With DFT-r2SCAN, we obtain for the Cu vacancy on Al-terminated C2/m CuAl(110) (ideal cut, lowest-energy termination, cell with β = 125°) (remark: not checked against measurements; its lowest form is Al vacancy plus Al on Cu's site; a lower form of the defect may exist; may depend on the cell's size; this ideal face wouldn't be stable in equilibrium) an effective formation energy for the stoichiometric composition of the bulk at 300 °C, relative to that bulk of -0.16 eV.
With DFT-PBEsol, we obtain for the Si adatom on Ir/Si-terminated MnP-type IrSi(010) (ideal cut) (remark: not checked against measurements; the perfect crystal would probably distort at 0 K; this ideal face wouldn't be stable in equilibrium; the crystal distorts easily, so it may depend on the cell; may not be converged with the cell's size) an effective formation energy for the stoichiometric composition of the bulk at 300 °C, relative to that bulk of 0.70 eV.
Calculations on the Cu adatom on Al/Cu-terminated θ-CuAl2(101) (top atoms shifted to the lowest form found in the cut's own cell) with DFT-PBEsol (remark: not checked against measurements; its lowest form is Cu on Al's site plus Al adatom; this form of the face wouldn't be stable in equilibrium) yield an effective formation energy for the stoichiometric composition of the bulk at 300 °C, relative to that bulk of 0.18 eV.
With DFT-r2SCAN, we obtain for the Zr adatom on the Al/Zr-terminated L1_2-Al3Zr(100) surface (ideal cut, lowest-energy termination) (remark: not checked against measurements; may include the magnetism of the slab's underside; uses lower magnetic states in which it wasn't relaxed) an effective formation energy for the stoichiometric composition of the bulk at 300 °C, relative to that bulk of 2.91 eV.
Calculations on interstitial aluminum (Al(i)) in tetragonal TaAl3 (space group I4/mmm, No. 139) (D022 structure) with DFT-PBEsol (remark: not checked against measurements) yield an effective formation energy at 300 °C and exact stoichiometry of 4.09 eV.
With RPBE, we obtain for interstitial Li in Al3Li (space group Pm-3m) (remark: not checked against measurements) an effective formation energy at 300 °C and exact stoichiometry of 1.97 eV.
With DFT-PBEsol, we obtain for a vanadium vacancy defect (Va(V)) in hexagonal VSi2 (space group P6_222, No. 180) (remark: the same calculation in r2SCAN missed its lab check on diffusion in compounds) an effective formation energy at 300 °C and exact stoichiometry of 2.10 eV.
With DFT-PBEsol, we obtain for an adatom of silicon on the Si-terminated (0001) facet of the R-3m phase of CaSi2 (ideal cut, lowest-energy termination) (remark: not checked against measurements; this ideal face wouldn't be stable in equilibrium) an effective formation energy for the stoichiometric composition of the bulk at 300 °C, relative to that bulk of -0.04 eV.
With RPBE, we obtain for Ti vacancy in TiSi2 (space group Cmcm) (remark: the same calculation in r2SCAN missed its lab check on diffusion in compounds) an effective formation energy at 300 °C and exact stoichiometry of 0.81 eV.
With DFT-r2SCAN, we obtain for the Ta atom adsorbed on the Si/Ta-terminated (11-20) surface of C40 TaSi2 (ideal cut, lowest-energy termination) (remark: not checked against measurements; uses lower magnetic states in which it wasn't relaxed; this ideal face wouldn't be stable in equilibrium) an effective formation energy for the stoichiometric composition of the bulk at 300 °C, relative to that bulk of 1.03 eV.
With RPBE, we obtain for Ni on Si's site paired with one Si vacancy in NiSi2 (space group Fm-3m) (remark: the same calculation in r2SCAN missed its lab check on diffusion in compounds; which defect holds an off-stoichiometry is unsure) an effective formation energy at 300 °C and exact stoichiometry of 1.68 eV.
Calculations on a silicon vacancy defect (Vac(Si)) in cubic Mo3Si (space group Pm-3n, No. 223) with RPBE (remark: the same calculation in r2SCAN missed its lab check on diffusion in compounds) yield an effective formation energy at 300 °C and exact stoichiometry of 2.82 eV.
With RPBE, we obtain for the Pt adatom on Al/Pt-terminated fluorite PtAl2(110) (ideal cut) (remark: not checked against measurements; this ideal face wouldn't be stable in equilibrium) an effective formation energy for the stoichiometric composition of the bulk at 300 °C, relative to that bulk of 0.11 eV.
Calculations on interstitial lutetium (Lu(i)) in orthorhombic LuSi (space group Cmcm, No. 63) with RPBE (remark: not checked against measurements; its lowest form is Lu on Si's site plus Si interstitial) yield an effective formation energy at 300 °C and exact stoichiometry of 6.15 eV.
With RPBE, we obtain for Al vacancy in Al2Y (space group Fd-3m) (remark: the same calculation in r2SCAN missed its lab check on diffusion in compounds) an effective formation energy at 300 °C and exact stoichiometry of 1.53 eV.
Calculations on paired Zr and Al vacancies in cubic AlZr3 (space group Pm-3m, No. 221) with DFT-r2SCAN (remark: this method missed its lab check on diffusion in compounds) yield an effective formation energy at 300 °C and exact stoichiometry of 4.35 eV.
With DFT-r2SCAN, we obtain for the Si vacancy on the Rh/Si-terminated (010) surface of MnP-type RhSi (ideal cut) (remark: not checked against measurements) an effective formation energy for the stoichiometric composition of the bulk at 300 °C, relative to that bulk of 0.78 eV.
With DFT-PBEsol, we obtain for ruthenium-on-aluminum-site plus aluminum monovacancy pair in tetragonal Al3Ru2 (space group I4/mmm, No. 139) (remark: the same calculation in r2SCAN missed its lab check on diffusion in compounds; its lowest form is Ru vacancy plus 2 × Ru on Al's site; uses lower magnetic states in which it wasn't relaxed) an effective formation energy at 300 °C and exact stoichiometry of 3.32 eV.
With DFT-PBEsol, we obtain for the Lu adatom on Al-terminated L12 Al3Lu(110) (ideal cut, lowest-energy termination) (remark: not checked against measurements; its lowest form is Lu on Al's site plus Al adatom; this ideal face wouldn't be stable in equilibrium) an effective formation energy for the stoichiometric composition of the bulk at 300 °C, relative to that bulk of 0.85 eV.
Calculations on the Y vacancy on Al-terminated D019 Al3Y(10-11) (ideal cut, lowest-energy termination) with DFT-r2SCAN (remark: not checked against measurements; its lowest form is Al vacancy plus Al on Y's site; this ideal face wouldn't be stable in equilibrium) yield an effective formation energy for the stoichiometric composition of the bulk at 300 °C, relative to that bulk of 0.40 eV.
With DFT-r2SCAN, we obtain for a silicon vacancy defect (Vac(Si)) in hexagonal Ti5Si3 (space group P6_3/mcm, No. 193) (remark: this method missed its lab check on diffusion in compounds; uses lower magnetic states in which it wasn't relaxed) an effective formation energy at 300 °C and exact stoichiometry of 2.14 eV.
Calculations on Cu on Al's site paired with one Al vacancy in Cu3Al (space group Pmmn) (with the a axis shorter than b) with RPBE (remark: the same calculation in r2SCAN missed its lab check on diffusion in compounds; its lowest form is Cu vacancy plus 2 × Cu on Al's site) yield an effective formation energy at 300 °C and exact stoichiometry of 1.47 eV.
With RPBE, we obtain for the Al adatom on Al/Cu-terminated D513 Cu2Al3(11-20) (ideal cut) (remark: not checked against measurements; this ideal face wouldn't be stable in equilibrium) an effective formation energy for the stoichiometric composition of the bulk at 300 °C, relative to that bulk of -0.11 eV.
Calculations on adsorbed atomic Ca on the Ca-terminated surface of (100)-oriented C15 Al2Ca (ideal cut, lowest-energy termination) with RPBE (remark: not checked against measurements; this ideal face wouldn't be stable in equilibrium) yield an effective formation energy for the stoichiometric composition of the bulk at 300 °C, relative to that bulk of 0.58 eV.